DFT results

Task: estimate the r²SCAN result for cubic BaSrZrTiO₆ (space group F4̄3m) (remark: doubtful: the cell and its end members may not have kept one structure).
Answer: energy of mixing ΔE_mix (reference states: Ba₂ZrTiO₆ and Sr₂ZrTiO₆, both in space group Fm3̄m) 4.893 meV/atom